Computed values

When a (11-20) film of CdInSbSe (thickness: approx. 9 Å, indexing: ordered cell, substitution: P for outermost Sb) is calculated with HISS+SOC, the ionization energy is 5.89 eV. We ran HSE on the (110) surface of TiMo2Al in F-43m (8.8 Å film) and found that its work function is 4.52 eV. When La4Fe4Si3Ge5 in Cm is calculated with BEEF-vdW (remark: doubtful: it includes the strain energy of another functional's geometry), the formation energy is -0.56 eV per atom. When orthorhombic ScTeSe(010) surface in Cmcm (thickness t = 14.5 Å) is calculated with HSE (remark: doubtful: it includes the strain energy of another functional's geometry), the surface energy is 0.64 J/m². When a sheet of monoclinic ordered Hf0.6Ti0.4Se2 in C2/m (1-layer-thick film) is calculated with HSE06+D3, the mean distance to the nearest neighbour is 2.593 Å, the height between the outermost atoms is 3.173 Å, the lattice constant a is 3.674 Å and the lattice constant b is 31.68 Å. We ran HISS on the (010) surface of Sc3RhCo2Ge3 in Amm2 (22.1 Å film) and found that its density of states within about 0.2 eV of the Fermi level is 0.269 states/eV per atom. We ran r²SCAN on monoclinic Ag4Al7 in C2/m and found that its volume is 16.3 Å³ per atom. When In substituting for Ge in Mg3Ge2 in P43212 (1 in 16) is calculated with r²SCAN-L, the density of states within about 0.4 eV of the Fermi level is 0.280 states/eV per atom. When Sn substituting for Sb in NaHgPbSb in F-43m (1 in 8) is calculated with HSE, the calculated gap between filled and empty levels is 0.000 eV. We ran HISS on rhombohedral ordered Ba0.5Sr0.5Te in R3m and found that its calculated band gap is 2.68 eV. When monoclinic BaSrSH2 in C2/m is calculated with PET-MAD-S 1.6 (machine-learned potential), the transverse speed of sound in a polycrystal is 2.877 km/s and the elastic Debye temperature is 331.4 K. We ran r²SCAN on Sc_{Pd}^{0} (site 3 of 4) in tetragonal ScPd9Ag2 in P4/mmm (24-atom supercell) and found that its density of states within about 0.4 eV of the Fermi level is 0.634 states/eV per atom. We ran GGA-PBEsol on Co_{Ni} in hexagonal BaNiO3 in P63mc (1 out of 6) and found that its calculated widest gap near the Fermi level is 0.710 eV and its calculated gap between filled and empty levels is 0.000 eV. When the (100) surface of Al5P3Sb2 in Imm2 (8.1 Å film) is calculated with HISS, the calculated smallest direct gap is 2.091 eV. We ran GGA-PBEsol on C substituting for N (next to 5 Ti and 1 Zr) in ZrTi4N5 in I4/m (1 in 15) and found that its lattice constant a is 6.786 Å, its lattice constant c is 4.305 Å, its mean distance from the doped site to its 6 nearest neighbours is 2.129 Å and its change in volume per atom is 0.427 %. When monoclinic Pd4AgSn(100) surface in C2/m (thickness t = 4.2 Å) is calculated with HSE (remark: doubtful), the density of states within about 0.2 eV of the Fermi level is 0.535 states/eV per atom.